Simulation summary

GdVO4 in I41/a by DFT-PBEsol → D_calc 6.290 g/cm3, nearest-neighbor distance averaged over all atoms 1.831 angstrom, lattice constant a 5.045 angstrom, cell parameter along the c axis 11.29 angstrom, ⟨d⟩ from the Gd site to its 8 NNs 2.385 angstrom [measured: GdVO4 (zircon, I41/amd): density 5.48 g/cm³ (single crystal)]
Ag2Cu2InSn in I4mm by DFT-PBEsol → volume per atom 17.6 Å^3/atom